Q: What does transition-state theory on rev-vdW-DF2//r²SCAN+rVV10 give for the reaction O-H* + SiCl4 → O-SiCl3* + HCl on OH-terminated amorphous HfO2 (6.7 OH nm⁻²) (in-plane cell area 1.19 nm², pressure of the gas 10 Pa) (remark: this method missed its lab check on sticking probabilities; a lower path may exist; an adduct forms first, over the path's highest saddle; one patch of a glass that a learned potential made; the saddle may be that of another motion)?
A: The kB T² d ln k/dT for the reaction from the adsorbed state at 250 °C is 0.64 eV, the log10 of the forward rate constant from the adsorbed state (s⁻¹) at 250 °C is 8.1, the log10 kr (reverse reaction, kr in s⁻¹) at 250 °C is 6.2 and the log10 γ (γ = reaction probability per collision) at 250 °C is -4.7.